CaMg3O4 [Pm-3m] | r2SCAN (remark: without LO-TO splitting) | maximum zone-center phonon frequency (no LO-TO splitting): 594 cm^-1